Computed values

Crystal  Symmetry  Case  Functional  Result
CdAt2  P-3m1  sheet, 2 layers  GGA-PBEsol  E_vac − E_CBM 4.13 eV
K2SnBr4(100) surface  C2/m  12.4 Å film  HSEsol  calculated min. direct gap 3.720 eV
Sr2Ca2Mg(100) surface  I4/mmm  6.2 Å film  r²SCAN  E_vac − E_F 2.92 eV
PdSbF6  Fm-3m  neutral interstitial Pd, 32-atom cell  PBEsol+DMFT  largest persistent d-electron local moment in the paramagnet 1.731 μ_B; highest instantaneous on-site magnetic moment of the d electrons 1.846 μ_B